Compound, System, Theory, Remark, Result
RuO3(OH) on Ru(0001), -, r²SCAN+rVV10//rev-vdW-DF2, "the same calculation in rev-vdW-DF2 missed its lab check; some starts fell apart, so it may be short-lived", formation energy E_f with respect to solid ruthenium and gaseous H2O and H2 0.84 eV
CCHCHCHCCHC adsorbed on Rh(111), -, r²SCAN+rVV10//rev-vdW-DF2, the same calculation in rev-vdW-DF2 missed its lab check; the slab's lower magnetic state isn't used, ΔE_form (ref. CH4(g) and H2(g)) 7.30 eV
atomic H adsorbed on Mo(110) precovered with 7.1 F per nm², 1.12 nm² cell, optB88-vdW//rev-vdW-DF2, the same calculation in rev-vdW-DF2 missed its lab check on clean surfaces, H2(g)-referenced formation energy -0.40 eV; coverage-induced change in adsorption energy from the clean surface (positive if weaker) 0.28 eV
SiH on Ir(111), -, optB88-vdW//rev-vdW-DF2, the same calculation in rev-vdW-DF2 missed its lab check, ΔE_form (ref. SiH4(g) and H2(g)) -1.98 eV
an interstitial O2 molecule in amorphous InGaZnO4 of low density (5.53 g/cm³), "at a site beside a void where it rests at charge 0 as a triplet O2 molecule, with O bonded to no metal, and O bonded to no metal, Fermi level at the conduction band minimum, against O2 gas", DFT-HSE06, "a learned potential made the glass; not checked against measurements, and a related check on crystals missed; without dispersion; one site in one model; includes a lasting rearrangement of the glass", E^f (q = -2) -0.33 eV